thortveitite-type cadmium pyroarsenate, (110) surface plane, 16.4-Å-thick slab / PBEsol / ionization energy 7.3 eV
In2AlP3 in P3m1, (11-20) surface, 6.2 Å film / HSE06 / ionization energy 5.9 eV